Compound & Space group & Case & Theory & Remark & Result \\
\hline
amorphous indium gallium zinc oxide with an atomic ratio of In:Ga:Zn = 3:2:1 & - & O atom (neighbours Ga at 1.83 Å (which has 4 O), Zn at 1.94 Å (4 O), In at 2.35 Å (6 O), In at 2.50 Å (6 O); 2.53 Å from the defect) at an O vacancy (charge +2; the missing O was bonded to 2 In and 1 Ga; nearest metals Ga at 2.3 Å, In at 2.5 Å, In at 2.6 Å, Zn at 2.9 Å and In at 3.1 Å) & r²SCAN with a full core hole & such values missed their lab check; a learned potential made the glass & O K-edge XAS onset shift vs. the same atom in the defect-free structure -0.05 eV; O K-edge XANES centroid shift (same atom, with defect minus without) -0.15 eV \\
amorphous indium gallium zinc oxide with an atomic ratio of In:Ga:Zn = 3:1:1 & - & O atom (bonded to 2 In and 1 Ga; 2.56 Å from the defect) at an O vacancy holding one H (charge +1; as H on metal; the missing O was bonded to 2 In, 1 Ga and 1 Zn; nearest metals Ga at 1.7 Å, In at 2.2 Å, In at 2.3 Å, Zn at 2.7 Å and Ga at 3.2 Å) & HSE06 on r²SCAN geometries & such values missed their lab check; a learned potential made the glass; includes a lasting rearrangement of the glass & C_Q(¹⁷O) 5.87 MHz \\
V_O + 2H defect close to the β-Ga$_{2}$O$_{3}$($\bar{2}$01)/amorphous Al$_{2}$O$_{3}$ interface & - & 3.3 Å into β-Ga$_{2}$O$_{3}$ from interface 1 & DFT (r2SCAN) & one site in one model; its depth differs with its charge; this method missed its lab check & Ga–H bond length in charge state +2 1.596 Å; harmonic ν(Ga-H) at charge state +2 1765 cm-1; anharmonic ν̃(Ga–H) stretch, charge state +2 1714 cm-1; harmonic Ga-D stretch wavenumber at charge state +2 1258 cm-1; ν$_{anh}$(Ga-D), charge +2 1231 cm-1 \\
(0001) slab in vacuum with 10 cation layers cleaved from bulk wurtzite GaN (space group P6_3mc) & - & p(2×2), 1 extra N³⁻ on the + face and 1 N³⁻ vacancies on the − face per 35 Å² cell & r²SCAN+rVV10 & not checked against measurements & effective coordination number in cation layer 1, counted from the positively polarized surface 3.7; effective coordination number in cation layer 2, counted from the positively polarized surface 4.0; effective coordination number in cation layer 3, counted from the positively polarized surface 4.0; effective coordination number in cation layer 4, counted from the positively polarized surface 4.0; effective coordination number in cation layer 5, counted from the positively polarized surface 4.0; effective coordination number in cation layer 6, counted from the positively polarized surface 4.0 \\
sinoite (Si$_{2}$N$_{2}$O) & - & substitutional P on the Si site, N↑ − N↓ equivalent to 0 μB at q = -1 and 1 μB at q = -2 & HISS & it has rearranged away from the named sites; one charge is never the lowest (negative U); from an extrapolated curve; such values missed their lab check & E$_{rel}$ (q = -2, from the q = -1 geometry) 2.51 eV \\
TaSi$_{2}$ & P6$_{2}$22, no. 180 & Ir diffusing by the vacancy mechanism, replacing tantalum, with a tantalum-site vacancy as its partner & optB86b-vdW on r²SCAN geometries & the same calculation in r2SCAN missed its lab check; an upper bound; a lower path may be missing & Q at fixed vacancy concentration 5.30 eV \\
amorphous In-Ga oxide (In:Ga = 2:1) & - & O atom (bonded to 2 In and 1 Ga; 2.94 Å from the defect) at interstitial H (charge -1; as a hydroxyl; nearest metals In at 2.5 Å, In at 2.6 Å, In at 2.7 Å, Ga at 2.8 Å and Ga at 3.1 Å) & HSE06 on r²SCAN geometries & such values missed their lab check; a learned potential made the glass; metals trap two of the electrons, and in HSE06 such forms are almost never as stable as charge +1; includes a lasting rearrangement of the glass; the sign means little, as η is near 1 & C_Q(¹⁷O) 4.02 MHz \\
gas-phase dissociative ionization e⁻ + VH(NHMe)3 → VH(NHMe)2⁺ + NHMe + 2 e⁻ & - & - & PBE0-D3(BJ)//ωB97X-D3(BJ) & not checked against measurements & reaction threshold energy from thermochemistry at 0 K 9.92 eV \\
amorphous In-Ga-Zn oxide (In:Ga:Zn = 1:2:1) & - & In atom (neighbours O at 2.16, 2.20, 2.22, 2.23 and 2.26 Å; H at 2.34 Å; nearest metal Zn at 3.14 Å; 1.89 Å from the defect) at an O vacancy holding one H (charge 0; as H on metal; the missing O was bonded to 1 In, 2 Ga and 1 Zn; nearest metals Ga at 1.8 Å, In at 1.9 Å, Zn at 2.6 Å, Ga at 2.6 Å and In at 3.6 Å) & LAK on r²SCAN geometries & not checked against measurements; a learned potential made the glass; the isotropic part lacks core polarization; this form is never the stable one in HSE06 & isotropic part of the ¹¹⁵In hyperfine tensor 1016 MHz; ¹¹⁵In HFCC (smallest-magnitude principal component) 970 MHz; principal value of A(¹¹⁵In) with the second-largest magnitude 970 MHz; principal hyperfine parameter A$_{ii}$ of ¹¹⁵In (largest in magnitude) 1109 MHz \\
gas-phase dissociative electron attachment e⁻ + Sc(NHMe)3 → Sc(NHMe)2 + NHMe⁻ & - & - & ωB97M-V//ωB97X-D3(BJ) & not checked against measurements & reaction threshold energy from thermochemistry at 0 K 3.62 eV \\
Si$_{0.5}$Ge$_{0.5}$(100) 2×1 with a single Cl bonded to each dimer atom & - & etch step (*Ge)2(*GeCl)SiCl + Cl(g) → (*Ge)2SiCl2 + *GeCl• (Cl• breaking the Si-Ge dimer bond, from the Si side), initial first coordination shell of one Si: Cl at 2.04 Å and Ge at 2.38, 2.39, 2.46 Å, in-plane cell area 1.22 nm² & r²SCAN+rVV10 & its electronic state is in doubt; one random arrangement of the alloy; without the halogen atom's spin-orbit coupling & zero-point correction to the apparent activation barrier, measured from the separated reactants 0.01 eV \\
bixbyite In$_{2}$O$_{3}$ & Ia$\bar{3}$, no. 206 & substitutional P on the O site, BTE-RTA, T = 300 K, n$_{def}$ = 1 × 10^20 cm^-3, charge q = +3, P relaxed into a vacancy–P_i-like complex, phonon–electron scattering omitted & r²SCAN + T-matrix and Boltzmann transport & this method missed its lab check on dopants that give free carriers; the defect's scattering is probably a little low & ν at 50% cumulative κ$_{L}$ 1.2 THz; cutoff phonon mean free path for 50% accumulation of κ$_{lat}$ 140 nm \\
rutile MgF$_{2}$ & P4$_{2}$/mnm, no. 136 & substitutional Be on the Mg site & DD-RSH-CAM & the host's gap may be too wide & (1+/0) level relative to the valence band maximum 3.93 eV; (1+/0) level's depth below the conduction band minimum 10.29 eV \\
tetragonal SrTiO3 & I4/mcm & Co on Ti's site, charge 0, spin 1/2, about C1 symmetry, nucleus: Sr with 12 O at 2.68 to 2.83 Å, 3.33 Å from the atom with the most spin & DD-PBE0 on HSE06 geometries & some of the distortion may be the host's own; the isotropic part lacks core polarization & ⁸⁷Sr Fermi contact constant a -1.90 MHz; axial hyperfine constant b(⁸⁷Sr) (with A∥ = a + 2b) -0.41 MHz \\
Si(100)-(2×1), with one Cl on each dimer atom & - & N atom (in C6H18AlN3; bonded to 2 C and Al, and to Si of the surface) of reacted Al(NMe2)3 (turned into C6H18AlClN3 (with Cl from the slab, on Si)), coverage 0.85 per nm² & HSE06 ΔSCF on r²SCAN+rVV10 geometries & not checked against measurements; other products may be lower & N 1s XPS chemical shift from N bound to 2 C and one Al in gas-phase Al[N(CH3)2]3 1.21 eV \\
TiAlN$_{2}$ & I4$_{1}$/amd, no. 141 & C bound to the Ti vacancy, C next to 1 N, one Al atom moved from its own site to a site of Ti, host N displaced off the lattice sites, including the vacancy's formation, C taken from diamond, removed Ti referred to the pure element & DFT (r2SCAN) & not checked against measurements; a site further from the vacancy may bind it more & E$_{sol}$ (no ZPE) 6.87 eV \\
lone N atom on free-standing 2D h-BN with a 6-atom ring vacancy, the pore rim of 6 atoms each carrying one H & - & at its landing site & r²SCAN+rVV10 & - & perpendicular distance to the sheet mid-plane 1.49 Å; AIM atomic charge q(N) -0.64 e; PAW-sphere magnetic moment of N 0.66 μB; shortest distance from the guest N to the sheet's N 1.51 Å; minimum N(guest)–B(sheet) distance 1.51 Å; largest sheet-atom displacement 0.74 Å \\
the gas-phase abstraction Ru(MeCp)2 + CH3 → Ru(cyclo[C(CH2)CHCHCHCH])(MeCp) + CH4 & - & - & ωB97M-V//ωB97X-D3(BJ) & this method missed its lab check on activation energies & enthalpy of activation at 298 K (doublet pathway, from separated reactants) 43.3 kJ/mol \\
O vacancy decorated with 2 H atoms in the interfacial region of orthorhombic HfO$_{2}$(100) on amorphous SiO$_{2}$ & - & at a depth of 0.7 Å in orthorhombic HfO$_{2}$, measured from interface 1 & hybrid DFT (HSE06) & one site in one model & net spin moment of the cell at charge +2 0.00 μB \\
β-Ga$_{2}$O$_{3}$ & - & substitutional Ir on the Ga site, at the Ga site with 6 O neighbors (average distance 2.00 Å), spin moment 1 μB in the +1 charge state and 0 μB in the 0 charge state & HISS & the host also self-traps holes; from an extrapolated curve; such barriers missed their lab check, and real ones can be far lower & classical hole-capture energy barrier from the crossing of the configuration-coordinate curves, initial charge 0 1.24 eV \\
reaction CH3OH* → CH3* + OH* on Ru(0001) precovered with 1.9 (MeCp) per nm² & - & 1.59 nm² of surface per periodic cell & harmonic transition-state theory on RPBE//rev-vdW-DF2 & - & 200 °C forward rate constant, log10(k/s⁻¹) -2.5; 300 °C forward rate constant, log10(k/s⁻¹) 0.3; 400 °C forward rate constant, log10(k/s⁻¹) 2.2; log10 of the reverse rate coefficient in s⁻¹ per surface site at 300 °C, for unit coverages of the reacting species -5.0; log10 of the probability of reaction per impinging gas molecule at 300 °C, provided the layer does not block it -16.8 \\
amorphous In-Ga-Zn oxide (In:Ga:Zn = 1:1:4) & - & Ga atom (bonded to 4 O; 3.89 Å from the defect) at interstitial H (charge +1; as a hydroxyl; nearest metals Zn at 2.4 Å, Zn at 2.5 Å, Zn at 2.5 Å, Zn at 2.7 Å and In at 3.2 Å) & HSE06 on r²SCAN geometries & such values missed their lab check; a learned potential made the glass & gallium-71 quadrupolar coupling C_Q 2.9 MHz \\
clean mixed-dimer GaP(001)-(2×4) surface & - & reaction Ga(C2H5)3(g) → Ga(C2H5)2* + C2H5* (dissociative adsorption; Ga(C2H5)2 goes to the P atom and C2H5 to the Ga atom) at the two atoms of one dimer (bare Ga and bare P), cell cross-section 2.36 nm² parallel to the surface & ωB97M-V//r²SCAN+rVV10 & not checked against measurements & precursor-state adsorption energy before reaction (negative = bound) -1.14 eV; reaction energy ΔE, separated reactants → product -1.60 eV \\
HCOOH* decomposition to CHOH* and O* on the (111) face of rhodium carrying 1.9 acetylacetonate groups per square nanometer & - & 1.57 nm² cell, acac: acetylacetonate & RPBE//rev-vdW-DF2 & the barrier may be too high, as the path starts above the reactants' lowest state; the clean surface's value is doubtful; the clean surface's cell may differ in width & transition-state energy relative to that on the clean surface, both referenced to the gas phase 0.30 eV \\